First-principles data

exchange reaction Al(CH3)2Cl(g) + BH3(g) → AlH(CH3)2(g) + BH2Cl(g); collision-limit rate theory on ωB97M-V//ωB97X-D3(BJ) (remark: not checked against measurements; no saddle was found, and the real rate may be far lower); log10 of an upper limit on the reaction probability per collision at 100 °C in the high-pressure limit -9.7; log10 of an upper limit on the reaction probability per collision at 200 °C in the high-pressure limit -7.6; log10 of an upper limit on the reaction probability per collision at 300 °C in the high-pressure limit -6.1; log10 of an upper limit on the reaction probability per collision at 400 °C in the high-pressure limit -5.1
gas-phase formation of Al(NH2NH)F2 and HF from AlF3 and N2H4 by protonolysis; collision-limit rate theory on ωB97M-V//ωB97X-D3(BJ) (remark: this method missed its lab check on rates; no saddle was found, and the real rate may be far lower; the pair may be trapped as a complex); log10 of an upper limit on the reaction probability per collision at 100 °C in the high-pressure limit -9.3; log10 of an upper limit on the reaction probability per collision at 200 °C in the high-pressure limit -7.4; log10 of an upper limit on the reaction probability per collision at 300 °C in the high-pressure limit -6.1; log10 of an upper limit on the reaction probability per collision at 400 °C in the high-pressure limit -5.2
gas-phase protolysis Rh(acac)(cod) + CH3OH → Rh(CH3O)(cod) + Hacac, Hacac: acetylacetone (enol), acac: acetylacetonate, cod: 1,5-cyclooctadiene; collision-limit rate theory on ωB97M-V//ωB97X-D3(BJ) (remark: this method missed its lab check on rates; no saddle was found, and the real rate may be far lower); log10 of an upper limit on the reaction probability per collision at 100 °C in the high-pressure limit -17.6; log10 of an upper limit on the reaction probability per collision at 200 °C in the high-pressure limit -13.6; log10 of an upper limit on the reaction probability per collision at 300 °C in the high-pressure limit -11.0; log10 of an upper limit on the reaction probability per collision at 400 °C in the high-pressure limit -9.1
gas-phase reaction HfCl4 + Si(NH2)(OSiH3)3 → Hf(NHSi(OSiH3)3)Cl3 + HCl, second reactant: a molecular model of an amino group on oxide; surface modeled: silicon oxynitride; collision-limit rate theory on ωB97M-V//ωB97X-D3(BJ) (remark: not checked against measurements; no saddle was found, and the real rate may be far lower; the pair has a much lower bound form, so the molecule may stay on the site instead; the new group bends back onto the metal, which a surface may not allow; a second search found a slower path, over a saddle); log10 of an upper limit on the reaction probability per collision at 100 °C in the high-pressure limit -5.5; log10 of an upper limit on the reaction probability per collision at 200 °C in the high-pressure limit -4.9; log10 of an upper limit on the reaction probability per collision at 300 °C in the high-pressure limit -4.5; log10 of an upper limit on the reaction probability per collision at 400 °C in the high-pressure limit -4.3